crystal & system & functional & remark & result \\
\hline
the reaction SiBr2N(CH3)2* → N(CH3)2* + SiBr2* on Si-terminated NbSi2(10-12) & - & optB88-vdW//rev-vdW-DF2 & not checked against measurements & reaction energy (each species adsorbed separately) 0.15 eV \\
aqueous oxidation of the Si-Si bond of Si(SiH3)(OH)2-SiH3 (a cluster model of silicon) by H2O2 with H3O⁺ & 3 extra waters included explicitly, relative to the preassociated etchant at 1 M, multistep oxidation path & LC-ωPBE-D3(BJ)/SMD//B3LYP-D4 & this method missed its lab check; the change with temperature is unreliable & log10 of the Eyring rate per bond in s⁻¹ (80 °C, 1 mol/L of preassociated etchant) -4.5 \\